First-principles data

Compound; Symmetry; Functional; Result
V3Mn5Si16; I4/mmm; r2SCAN; "density 5.12 g/cm³; energy above competing phases 35 meV/atom; cohesive energy 4.66 eV/atom; states at Fermi level 0.27 per eV per atom"
Ca16AuTi15O48; P1; r²SCANh; "density 4.32 g/cm³; energy above competing phases 23 meV/atom"